DFT results

orthorhombic NbCo [Cmcm, No. 63] by DFT (r2SCAN) → logarithmic volume derivative of the magnetic moment 3.94, bulk modulus −V(∂P/∂V) 190 GPa
trigonal NiCr2Te6 [P-31m, No. 162] by r²SCAN+rVV10 → logarithmic volume derivative of the magnetic moment 0.41, bulk modulus −V(∂P/∂V) 33.4 GPa
orthorhombic Ti5Al3 [Cmmm, No. 65] by DFT (r2SCAN) → logarithmic volume derivative of the magnetic moment 8.41, bulk modulus −V(∂P/∂V) 111 GPa
tetragonal CaLa14Mg [P4/mmm, No. 123] by DFT (r2SCAN) → logarithmic volume derivative of the magnetic moment 2.07, bulk modulus −V(∂P/∂V) 21.0 GPa